Simulation summary

Crystal & Space group & System & Method & Remark & Result \\
\hline
α-quartz SiO2 & P3221 & As on Si's site, in its lowest form at each charge & HSE06 hybrid DFT & not checked against measurements & algebraically smallest eigenvalue of Pij, the elastic dipole tensor, in the +1 charge state with EF at the valence-band edge (positive if the crystal expands) -2.7 eV; middle eigenvalue of the elastic dipole tensor, charge state +1, EF at the valence band maximum (positive for lattice expansion) -1.8 eV; maximum eigenvalue of the elastic dipole tensor Pij for q = +1 and EF = E_VBM (positive = expansive) -1.1 eV \\
gas-phase reaction WF6 + Si(OH)(CH3)(OSiH3)2 → W(OSi(CH3)(OSiH3)2)F5 + HF & - & second reactant: a molecular model of a silanol beside a methyl; surface modeled: a low-k organosilicate & PW6B95-D3(BJ)//ωB97X-D3(BJ) & not checked against measurements & reaction enthalpy ΔHr (298 K) -30.2 kJ mol⁻¹ \\
reactant-complex minimum on the gas-phase potential energy surface for the protolysis WCl5 + (CH3)3CNH2 → W((CH3)3CNH)Cl4 + HCl & - & doublet spin state & PW6B95-D3(BJ)//ωB97X-D3(BJ) & not checked against measurements; strong spin-orbit coupling is left out & H_rel (298 K, separated reactants as zero) -127.8 kJ mol⁻¹ \\
Ga-substituted polar orthorhombic ZrO2 with Ga on 6.25% of cation sites and 1.56% of the O sites vacant to compensate it & - & (001) thin film under +1% biaxial strain, one quasirandom Zr30Ga2O63 supercell & r2SCAN+rVV10 & not checked against measurements & εr^S (static, mean) 28.9; static dielectric constant normal to the film at fixed strain 35.4; tr(ε∞)/3 4.97; static dielectric constant along the long a axis at fixed strain 21.4; static dielectric constant along b at fixed strain 29.8; κ along the polar axis c (static, fixed strain) 35.4 \\
H/AlN(0001) & - & reaction AlCl3(g) + H* → AlCl2* + HCl(g) (exchange with a surface group; the molecule's Cl atom bonds to the surface group's H atom, and the rest of the molecule stays on the surface) at a surface Al atom, 3/4 ML H, 1.00 nm² supercell & transition-state theory on RPBE//r2SCAN+rVV10 & not checked against measurements; a higher saddle may lie on the way; a lower path may exist; the barrier may be largely the molecule's release from another site & log rate (base 10, s⁻¹ per free site) with the gas at 1 Torr as the initial state, at 1100 °C -1.4; log rate (base 10, s⁻¹ per free site) with the gas at 1 Torr as the initial state, at 1350 °C -0.8; log rate (base 10, s⁻¹ per free site) with the gas at 1 Torr as the initial state, at 1600 °C -0.4; log10[k(1100 °C)/s⁻¹], starting from the adsorbed state 5.3; log10[k(1350 °C)/s⁻¹], starting from the adsorbed state 6.6; log10[k(1600 °C)/s⁻¹], starting from the adsorbed state 7.6 \\
4H-SiC & P6_3mc & In-on-C substitution (InC), polytype 4H, C h-site, defect charge +2, spin 2S = 3, no carrier-phonon scattering, N_def = 1×10²⁰ cm⁻³ & PBEsol (partly with r2SCAN force constants) + T-matrix and Boltzmann transport & the same calculation in r2SCAN missed its lab check on dopants that give free carriers; the defect's scattering is probably a little low; leaves out scattering by the defect's spin or reorientation; from a small supercell, whose images affect the defect strongly & phonon thermal conductivity normal to the c-axis at 300 K 141 W/mK; lattice thermal conductivity along the c axis at 300 K 128 W/mK \\
(10-10)-oriented wurtzite ZnO with 4.5 HCl/nm² adsorbed on a previously adsorbate-free surface & - & 1.34 nm² surface cell & r2SCAN+rVV10 & - & vacuum level shift relative to the unmodified surface, referenced to the electrostatic potential deep in the slab 1.16 eV \\
layer of atomic H on the Al-terminated θ-CuAl2(001) surface & - & 9.6 at./nm² of H & RPBE on rescaled rev-vdW-DF2 geometries & the same calculation in rev-vdW-DF2 missed its lab check on pure metals & mean adsorption energy per H atom (H taken from gaseous ½ H2, negative if exothermic) 0.03 eV \\
Mg at the Al/TiN coincidence phase boundary with (111) planes facing each other and Ti-terminated TiN & - & solute on the most compressed Al site, one per 0.90 nm², 13:12 cell match, 16.1° rotation, TiN strain -1.7% and -1.7% & r2SCAN meta-GGA & not checked against measurements; an idealized interface, with no sites tried inside the TiN & E_seg vs. substitutional solute in bulk Al (E_seg < 0: segregation favored) -0.03 eV \\
an O vacancy with added N near the interface of amorphous Al2O3 on bixbyite In2O3(001) & - & 1.2 Å into the amorphous Al2O3 from interface 1 & r2SCAN meta-GGA & one site in one model; the same calculation in HSE06 missed its lab check & charge-transition level (+3/+2) above the valence band edge of bixbyite In2O3 0.59 eV; charge-transition level (+2/0) above the valence band edge of bixbyite In2O3 1.17 eV \\
N-terminated rock-salt TiN(111) / bcc W(110) junction & - & bottom-up layer order, 9:10 surface-cell ratio, up to 0.9% applied strain, close-packed rows parallel & RPBE & the same calculation in r2SCAN missed its lab check; an idealized interface & work of adhesion Wad of the TiN (lower)/W (upper) interface 3.74 J m-2 \\
tetragonal GeO2 & - & Al-on-Ge substitution (AlGe), spin-1/2 center with charge 0, near-Cs symmetry & PBEsol on HSE06 geometries & - & integrated spin density summed over all Al sites 0.00 electrons; integrated spin density summed over all Ge sites -0.03 electrons; integrated spin density summed over all O sites 1.04 electrons \\
wurtzite-structure Al0.75Sc0.25N with 16.7% of its cation sites occupied by Y & - & (0001) thin film under +3% biaxial strain, one quasirandom Al28Sc12Y8N48 supercell & r2SCAN meta-GGA & the same calculation in HSE06 missed its lab check & theoretical electronic band gap (counting any defect levels) 2.92 eV \\
the aqueous reaction HCl + Hf(OH)3(OHfF(OH)2) → HfFCl(OH)2 + Hf(OH)4 & - & undissociated molecules at 1 mol/L in pure water, no explicit solvent & LC-ωPBE-D3(BJ)/SMD//B3LYP-D4 & checked against only a few measurements & reaction free energy at 25 °C -28.6 kJ mol⁻¹ \\
Nb on Hf's site beside a vacancy of S in free-standing monolayer 1T-HfS2 & - & - & rev-vdW-DF2 & a further charge may be stable & thermodynamically stable charge state with the Fermi level at mid-gap 1 e \\
In-Ga-Zn oxide (amorphous, 1:2:1 metal atomic ratio) & - & O atom (bonded to 1 In, 1 Ga and 1 Zn; 3.96 Å from the defect) at an O vacancy (charge 0; the missing O was bonded to 3 Ga; nearest metals Ga at 1.6 Å, Ga at 1.6 Å, Ga at 2.4 Å, Ga at 3.2 Å and Zn at 3.4 Å) & HSE06 on r2SCAN geometries & such values missed their lab check; a learned potential made the glass & ¹⁷O quadrupolar coupling constant C_Q 5.90 MHz \\